First-principles data

r2SCAN+rVV10 predicts that one Ne atom in amorphous SiO2 (at one cell's bottleneck, in a ring of 9 Si and 9 O atoms, centred 2.62 Å from the nearest atom of the undisturbed glass, closest contact Ne to O 2.69 Å) (remark: not checked against measurements; a learned potential made the glass) has a bottleneck energy of the easiest permeation path through the glass, relative to the permeant in vacuum of -0.05 eV, an energy barrier for diffusion along the easiest path through the glass (highest point minus lowest-energy site) of 0.09 eV and a zero-point vibrational energy correction to the permeation barrier height of 0.01 eV. rev-vdW-DF2 on r2SCAN+rVV10 geometries predicts that one Ne atom in hydrogenated a-SiCN containing 39 atom % H (Si₃₆N₂₂C₂₈H₅₄ supercell) (at the bottleneck of one simulation cell, centered 1.96 Å from the nearest atom of the unperturbed glass, shortest guest–host contact Ne···H 2.19 Å) (remark: not checked against measurements; the glass is a bond-switching model) has a bottleneck energy of the easiest permeation path through the glass, relative to the permeant in vacuum of 0.21 eV and an energy barrier for diffusion along the easiest path through the glass (highest point minus lowest-energy site) of 0.28 eV. r2SCAN+rVV10 predicts that one H2 molecule in PSG with a 1:8 P:Si atomic ratio (modeled as Si₃₂P₄O₇₄) (diffusion bottleneck of a single cell, in an Si7P1O8 ring, centered 2.16 Å from the closest atom of the guest-free glass, closest contact d(H–O) = 2.18 Å) (remark: not checked against measurements; the glass is a bond-switching model) has a bottleneck energy of the easiest permeation path through the glass, relative to the permeant in vacuum of 0.35 eV, an energy barrier for diffusion along the easiest path through the glass (highest point minus lowest-energy site) of 0.48 eV and a zero-point vibrational energy correction to the permeation barrier height of 0.12 eV. PBE0-D3(BJ) on r2SCAN+rVV10 geometries predicts that one Ne atom in SiOCN (amorphous, 11 at% H, model formula Si₄₀O₄₀N₁₈C₁₀H₁₄) (one cell's bottleneck, ring composition 9 Si, 1 C, 3 N, 5 O, center 2.07 Å from the nearest unperturbed host atom, shortest guest–host distance 2.28 Å (Ne–H)) (remark: not checked against measurements; the glass is a bond-switching model) has a bottleneck energy of the easiest permeation path through the glass, relative to the permeant in vacuum of 0.44 eV and an energy barrier for diffusion along the easiest path through the glass (highest point minus lowest-energy site) of 0.53 eV. r2SCAN+rVV10 predicts that one triplet O2 molecule in porous low-k organosilicate glass (SiCOH) with two methyl groups per three Si atoms (simulated as Si₂₇C₁₈O₄₅H₅₄) (at the bottleneck of one simulation cell, centered 3 Å from the nearest atom of the unperturbed glass, shortest guest–host contact O···H 2.84 Å) (remark: not checked against measurements; the glass is a bond-switching model; the search can miss sites where the gas takes an electron or reacts; a lower path may be missing; the top is approximate, as no saddle converged) has a bottleneck energy of the easiest permeation path through the glass, relative to the permeant in vacuum of -0.12 eV, an energy barrier for diffusion along the easiest path through the glass (highest point minus lowest-energy site) of 0.08 eV and a zero-point vibrational energy correction to the permeation barrier height of 0.01 eV. r2SCAN on r2SCAN+rVV10 geometries predicts that one He atom in low-k organosilicate glass (SiCOH) with a 1:3 CH3:Si ratio (Si₃₀C₁₀O₅₅H₃₀ supercell) (at the bottleneck of one simulation cell, centered 1.97 Å from the nearest atom of the unperturbed glass, shortest guest–host contact He···H 2.14 Å) (remark: not checked against measurements; the glass is a bond-switching model; what the saddle joins is unconfirmed; the top is approximate, as no saddle converged) has a bottleneck energy of the easiest permeation path through the glass, relative to the permeant in vacuum of 0.15 eV and an energy barrier for diffusion along the easiest path through the glass (highest point minus lowest-energy site) of 0.15 eV. rev-vdW-DF2 on r2SCAN+rVV10 geometries gives one CO molecule in hydrogenated amorphous silicon carbide (SiC:H) with 42% H (modelled as Si40C44H60) (at one cell's bottleneck, centred 1.62 Å from the nearest atom of the undisturbed glass, closest contact O to H 2.02 Å) (remark: not checked against measurements; the glass is a bond-switching model; for the intact gas, which may also react with the glass) a bottleneck energy of the easiest permeation path through the glass, relative to the permeant in vacuum of 1.08 eV and an energy barrier for diffusion along the easiest path through the glass (highest point minus lowest-energy site) of 1.11 eV. PBE0-D3(BJ) on r2SCAN+rVV10 geometries predicts that one triplet O2 molecule in non-crystalline Si₄O₅N₂ (one simulation cell's bottleneck, Si6N3O3 ring, centered 1.85 Å from the closest atom of the pristine glass, closest contact O···O = 2.47 Å) (remark: not checked against measurements; a learned potential made the glass; the search can miss sites where the gas takes an electron or reacts) has a bottleneck energy of the easiest permeation path through the glass, relative to the permeant in vacuum of 1.14 eV and an energy barrier for diffusion along the easiest path through the glass (highest point minus lowest-energy site) of 1.37 eV. rev-vdW-DF2 on r2SCAN+rVV10 geometries gives one Xe atom in hydrogenated amorphous carbon (a-C:H) with 36% H (modelled as C96H54) (at one cell's bottleneck, centred 1.63 Å from the nearest atom of the undisturbed glass, closest contact Xe to H 2.22 Å) (remark: not checked against measurements; the glass is a bond-switching model) a bottleneck energy of the easiest permeation path through the glass, relative to the permeant in vacuum of 3.64 eV and an energy barrier for diffusion along the easiest path through the glass (highest point minus lowest-energy site) of 4.07 eV. r2SCAN+rVV10 predicts that one CO2 molecule in borophosphosilicate glass with three B and two P to 14 Si (modelled as Si28B6P4O75) (at one cell's bottleneck, in a ring of 5 Si, 3 B, 1 P and 9 O atoms, centred 1.69 Å from the nearest atom of the undisturbed glass, closest contact C to O 2.37 Å) (remark: not checked against measurements; the glass is a bond-switching model) has a bottleneck energy of the easiest permeation path through the glass, relative to the permeant in vacuum of 1.22 eV, an energy barrier for diffusion along the easiest path through the glass (highest point minus lowest-energy site) of 1.70 eV and a zero-point vibrational energy correction to the permeation barrier height of 0.05 eV. PBE0-D3(BJ) on r2SCAN+rVV10 geometries predicts that one Xe atom in amorphous SiOC (9 at.% C, no H, modeled as Si₄₂C₁₀O₆₄) (diffusion bottleneck of a single cell, in an Si6C1O5 ring, centered 1.78 Å from the closest atom of the guest-free glass, closest contact d(Xe–O) = 2.57 Å) (remark: not checked against measurements; the glass is a bond-switching model) has a bottleneck energy of the easiest permeation path through the glass, relative to the permeant in vacuum of 5.59 eV and an energy barrier for diffusion along the easiest path through the glass (highest point minus lowest-energy site) of 6.06 eV. PBE0-D3(BJ) on r2SCAN+rVV10 geometries predicts that one Ar atom in SiBCN (amorphous, 8 at% H, model formula Si₂₈B₂₄N₅₄C₈H₁₀) (one cell's bottleneck, ring composition 4 Si, 4 B, 2 C, 6 N, center 1.71 Å from the nearest unperturbed host atom, shortest guest–host distance 2.22 Å (Ar–H)) (remark: not checked against measurements; the glass is a bond-switching model) has a bottleneck energy of the easiest permeation path through the glass, relative to the permeant in vacuum of 1.35 eV and an energy barrier for diffusion along the easiest path through the glass (highest point minus lowest-energy site) of 1.62 eV.